First-principles data

Compound  Space group  Case  Method  Remark  Result
zinc monoxide  -  Cu substituting for Zn, charge 0, spin 1/2, about Cs symmetry  r2SCAN on HSE06 geometries  its structure isn't quite that of the measured centre  total copper spin population 0.71 electrons; total oxygen spin population 0.27 electrons; total zinc spin population 0.02 electrons
ordered Hf₀.₅Zr₀.₅O₂  Pc  Cu substituting for Hf, polar orthorhombic phase, Hf and Zr in alternate (001) planes, charge +1, spin 2, about C1 symmetry  PBEsol on HSE06 geometries  this charge is never the stable one; a lower, rearranged state exists; not a gapped ground state in this method  total copper spin population 0.90 electrons; total hafnium spin population -0.02 electrons; total oxygen spin population 3.13 electrons; total zirconium spin population -0.02 electrons
rutile titanium(IV) oxide  -  Cu substituting for Ti, charge -1, spin 1, about D2h symmetry  DD-PBE0 on HSE06 geometries  -  total copper spin population 1.02 electrons; total oxygen spin population 0.94 electrons; total titanium spin population 0.04 electrons
monoclinic HfO2  P21/c  Cu on Hf's site, charge 0, spin 1/2, about C1 symmetry  HSE06 hybrid DFT  a lower, rearranged state exists  total copper spin population 0.00 electrons; total hafnium spin population -0.03 electrons; total oxygen spin population 1.03 electrons
sinoite (disilicon dinitride oxide)  -  Cu substituting for Si, charge 0, spin 3/2, about C1 symmetry  r2SCAN on HSE06 geometries  -  total copper spin population 0.94 electrons; total nitrogen spin population 1.73 electrons; total oxygen spin population 0.29 electrons; total silicon spin population 0.05 electrons